First-principles data

When an O atom (bonded to 1 Ga and 2 Zn; to 1 Ga and 3 Zn without the defect; 2.64 Å from the defect) at an O vacancy holding one H (charge +1; as H on metal; the missing O was bonded to 1 In, 1 Ga and 1 Zn; nearest metals Ga at 1.8 Å, Zn at 2.1 Å, In at 2.4 Å, Zn at 3.0 Å and Ga at 3.5 Å) in amorphous-phase InGaZnO4 is calculated with DFT (r2SCAN) (remark: not checked against measurements; a learned potential made the glass; includes a lasting rearrangement of the glass; without the cell's charged background, about 0.2 eV higher per unit of positive charge; with the core hole its sign may differ), the initial-state O 1s core-level binding energy shift relative to the O average in the defect-free film is 0.15 eV and the defect-induced initial-state shift in the O 1s binding energy of the same atom is -0.12 eV.